DFT results

Crystal, Symmetry, Case, Theory, DOS near E_F (about ±0.2 eV) [states/eV per atom]
(100) tetragonal NbPd8 surface, "I4/mmm, No. 139", thickness t = 12.4 Å, r2SCAN+D3(BJ)-ATM, 0.833
trigonal SrLaPt2P2, "P-3m1, No. 164", -, HISS, 0.165